HSE06 hybrid DFT run on substitutional Hf on the Mo site in freestanding 2H-MoSe₂ monolayer (remark: such sites, shapes and spins missed their lab check) finished: distance from the Hf atom to its nearest neighbour, Se (charge +1) = 2.62 Å, Bader charge of the Hf atom (charge +1) = 1.91 e, distance from the Hf atom to its nearest neighbour, Se (charge 0) = 2.61 Å, Bader charge of the Hf atom (charge 0) = 1.89 e, net spin moment (charge -1) = 1 μB, distance from the Hf atom to its nearest neighbour, Se (charge -1) = 2.59 Å